{"formula": "NiP2", "sg": "Pnnm", "case": "interstitial H", "xc": "r2SCAN meta-GGA", "net spin moment change of the simulation cell after inserting one hydrogen atom [μ_B]": 0.00}
{"formula": "Sc₅Ti₄Pt₁₈", "sg": "F-43m", "case": "interstitial H", "xc": "r2SCAN meta-GGA", "net spin moment change of the simulation cell after inserting one hydrogen atom [μ_B]": -0.20}
{"formula": "Mo₃Ge₂Si₄", "sg": "I4/mmm", "case": "interstitial H", "xc": "r2SCAN meta-GGA", "net spin moment change of the simulation cell after inserting one hydrogen atom [μ_B]": 0.00}
{"formula": "LaRh2P2", "sg": "P4/nmm", "case": "interstitial H", "xc": "r2SCAN meta-GGA", "net spin moment change of the simulation cell after inserting one hydrogen atom [μ_B]": 1.19}
{"formula": "ScMg₂", "sg": "P-3m1", "case": "interstitial H", "xc": "r2SCAN meta-GGA", "net spin moment change of the simulation cell after inserting one hydrogen atom [μ_B]": -1.27}
{"formula": "TbYPt6", "sg": "Fm-3m", "case": "interstitial H", "xc": "r2SCAN+rVV10", "remark": "4f moments left out", "net spin moment change of the simulation cell after inserting one hydrogen atom [μ_B]": 0.00}
{"formula": "Ni₆PtGe", "sg": "P4/mmm", "case": "interstitial H", "xc": "r2SCAN meta-GGA", "net spin moment change of the simulation cell after inserting one hydrogen atom [μ_B]": -0.99, "net magnetic moment reduction caused by one added H atom [μ_B]": 0.99}
{"formula": "CoNi₂", "sg": "Immm", "case": "interstitial H", "xc": "r2SCAN meta-GGA", "net spin moment change of the simulation cell after inserting one hydrogen atom [μ_B]": -0.23, "net magnetic moment reduction caused by one added H atom [μ_B]": 0.23}
{"formula": "CoNiBeSi", "sg": "F-43m", "case": "interstitial H", "xc": "BEEF-vdW", "net spin moment change of the simulation cell after inserting one hydrogen atom [μ_B]": -3.68}
{"formula": "CdBiSb", "sg": "P1", "case": "interstitial H", "xc": "r2SCAN+rVV10", "net spin moment change of the simulation cell after inserting one hydrogen atom [μ_B]": 0.00}
{"formula": "Ru₄ZnSi₃", "sg": "Im-3m", "case": "interstitial H", "xc": "r2SCAN meta-GGA", "net spin moment change of the simulation cell after inserting one hydrogen atom [μ_B]": 0.00}
{"formula": "Y6Mg23", "sg": "Fm-3m", "case": "interstitial H", "xc": "r2SCAN meta-GGA", "net spin moment change of the simulation cell after inserting one hydrogen atom [μ_B]": 0.00}